First-principles data

* fully strained Al0.25Ga0.75N epilayer on GaN(0001), N atom (bonded to 1 Al at 1.86 Å and 3 Ga at 1.96 to 1.99 Å; 2.4 Å from the defect's centre; 4.1 Å into the Al0.25Ga0.75N from the interface at the N face (000-1) of GaN) at interstitial H (charge -1; 5.4 Å into the Al0.25Ga0.75N from the interface at the N face (000-1) of GaN) in a stack: HSE06 ΔSCF (remark: atoms' shifts narrowly missed their lab check; one small model of the interface; the alloy is an ordered stand-in) N 1s binding energy shift with respect to the same atom without the defect -0.64 eV
* Mo(110)-(2×1) with 0.5 ML of O in threefold hollow sites, N atom (in C6H18N3Ti; bonded to 2 C and Ti, and to Mo of the surface) of the adsorbed product of the step Ti(NMe2)4 → Ti(NMe2)3* + NMe2*, coverage = 0.89/nm2: PBEsol ΔSCF on r²SCAN+rVV10 geometries (remark: not checked against measurements; the product may have lower forms) Fermi-referenced N 1s BE plus the adsorbate-free surface's work function, minus the 1s BE of nitrogen bonded to 2 C and Ti in gas-phase TDMAT 0.50 eV
* SiO2 on Si3N4, N atom (bonded to 3 Si at 1.71 to 1.78 Å; 3.4 Å from the defect's centre; 3.7 Å into the amorphous Si3N4 from the interface) at an N vacancy (charge -3; 5.8 Å into the amorphous Si3N4 from the interface) in a stack: PBEsol ΔSCF on HSE06 geometries (remark: atoms' shifts narrowly missed their lab check; one small model of the interface; atoms move off their sites; not converged with the cell's size) N 1s chemical shift from the average binding energy in the bulk-like region of the amorphous Si3N4 in the absence of the defect -1.58 eV, initial-state N 1s CLS vs. the mean line of the defect-free a-Si3N4 interior -1.53 eV
* monoclinic HfO2 (P21/c), interstitial N next to interstitial N, charge +2, on the O site with 3 Hf at 2.04 to 2.14 Å, atom: N with 1 N at 1.22 Å, 1 O at 1.36 Å and 3 Hf at 2.30 to 2.95 Å, part of the defect: HSE06 ΔSCF on r²SCAN geometries (remark: such values missed their lab check) N 1s core-level binding energy shift relative to substitutional N on the O site in charge state -1 7.95 eV
* bare α-Al2O3(0001), N atom (in C9H24HfN3; bonded to 2 C and Hf, and to Al of the surface; one of 2 alike) of the adsorbed product of the step Hf(NEtMe)4 → Hf(NEtMe)3* + NEtMe*, coverage 0.73 per nm²: HSE06 ΔSCF on r²SCAN+rVV10 geometries (remark: not checked against measurements; the product may have lower forms) N 1s core-level shift relative to N bonded to 2 C and one Hf in gas-phase Hf(NEtMe)4 0.81 eV
* Al2O3-covered GaN(0001), N atom (bonded to 1 H at 1.02 Å and 3 Ga at 1.95 Å; 1.1 Å into the GaN from the interface at the N face (000-1) of GaN) in a stack: HSE06 ΔSCF (remark: atoms' shifts narrowly missed their lab check; one small model of the interface; the glass has partly ordered) nitrogen 1s binding energy minus its average over the interior of the GaN 0.91 eV
* clean InP(110), N atom (in C2H6N; bonded to 2 C, and to In of the surface) of the adsorbed product of the step Hf(NMe2)4 → Hf(NMe2)3* + NMe2*, coverage = 0.68/nm2: r²SCAN ΔSCF on r²SCAN+rVV10 geometries (remark: not checked against measurements; the product may have lower forms) N 1s binding energy shift relative to N bonded to 2 C and one Hf in gas-phase TDMAH -1.11 eV, initial-state N 1s CLS vs N bonded to 2 C and Hf in Hf(NMe2)4(g) 0.56 eV, final-state contribution to the N 1s binding energy shift relative to N bonded to 2 C and Hf in gas-phase Hf(NMe2)4 -1.67 eV
* SiO2 on the polar planes of GaN, N atom (bonded to 4 Ga at 1.89 to 2.17 Å; 1.9 Å from the defect's centre; 1.2 Å into the GaN from the interface at the Ga face (0001) of GaN) at a Ga dangling bond (backed by three N) (charge +1; 1.1 Å into the GaN from the interface at the Ga face (0001) of GaN) in a stack: HSE06 ΔSCF (remark: atoms' shifts narrowly missed their lab check; one small model of the interface) N 1s binding energy shift with respect to the same atom without the defect 0.94 eV
* anatase TiO2 (I41/amd), N on O's site next to N on O's site, charge +2, atom: N with 1 N at 1.24 Å and 3 Ti at 1.99 to 2.73 Å, part of the defect: HSE06 ΔSCF on r²SCAN geometries (remark: such values missed their lab check) N 1s core-level binding energy shift relative to substitutional N on the O site in charge state -1 4.47 eV
* α-quartz SiO2(0001) with a geminal silanol density of 9.7 nm⁻², N atom (in C11H25HfN3; bonded to 2 C and Hf) of reacted HfCp(NMe2)3 (turned into C11H25HfN3 (with H2 from the slab, on O)), coverage = 0.70/nm2: PBEsol ΔSCF on r²SCAN+rVV10 geometries (remark: not checked against measurements; other products may be lower) ΔEB(N 1s) relative to N bound to one Hf and 2 C in gaseous (C5H5)Hf[N(CH3)2]3 0.93 eV
* BN (F-43m, cubic), Va_{N}-H_{i} associate, charge 0, atom: N with 4 B at 1.55 to 1.59 Å, 2.5 Å from the defect: HSE06 ΔSCF on r²SCAN geometries (remark: such values missed their lab check) N 1s core-level shift relative to the perfect crystal 0.07 eV
* Ru(0001) surface with a 1/4 ML p(2×2) oxygen adlayer in hcp hollow sites, N atom (bonded to 2 C and Ta; one of 5 alike) of intact adsorbed Ta(NMe2)5, coverage = 0.99/nm2: RPBE ΔSCF on r²SCAN+rVV10 geometries (remark: not checked against measurements; the hole is probably overscreened in this small cell) core-level N 1s binding-energy shift (relative to N bonded to 2 C and Ta in gaseous Ta(NMe2)5, 1.44, 1.45 and 2.03 Å from its heavy neighbours, after adding the adsorbate-free surface's work function) 0.21 eV
* 4H-SiC, N_{C}-Va_{C} associate, 4H polytype, charge +1, on the C site with 4 Si at 1.89 Å and the C site with 4 Si at 1.88 to 1.90 Å, atom: N with 4 Si at 1.88 to 1.90 Å, part of the defect: HSE06 ΔSCF on r²SCAN geometries (remark: such values missed their lab check) N 1s core-level binding energy shift relative to substitutional N on the C site in charge state +1 -0.22 eV
* clean Ir(111), N atom (bonded to N) of intact adsorbed N2, coverage = 0.98/nm2: PBEsol ΔSCF on r²SCAN+rVV10 geometries (remark: not checked against measurements) shift in the nitrogen 1s binding energy with respect to nitrogen bonded to nitrogen in gaseous N2, once the adsorbate-free surface's work function is added -5.32 eV
* β-Si3N4(0001) termination carrying 6.0 NH2 + 6.0 NH per nm², N atom (in C9H17HfN2; bonded to 2 C and Hf; accepting an H bond from N; one of 2 alike) of the adsorbed product of the step N-H* + HfCp(NMe2)3 → N-Hf(C5H5)(NMe2)2* + HNMe2, coverage = 0.67/nm2: HSE06 ΔSCF on r²SCAN+rVV10 geometries (remark: not checked against measurements; the product may have lower forms) ΔEB(N 1s) relative to N bound to one Hf and 2 C in gaseous (C5H5)Hf[N(CH3)2]3 -0.96 eV
* InGaZnO4 (P2/m), N on O's site next to Sn on Ga's site, Ga and Zn ordered in rows, charge 0, on the O site with 2 Ga at 1.88 to 2.15 Å and 2 Zn at 1.97 Å, atom: N with 1 Ga at 1.88 Å, 2 Zn at 1.95 to 1.96 Å and 1 Sn at 2.06 Å, part of the defect: HSE06 ΔSCF on r²SCAN geometries (remark: such values missed their lab check) N 1s core-level binding energy shift relative to substitutional N on the O site in charge state -1 0.80 eV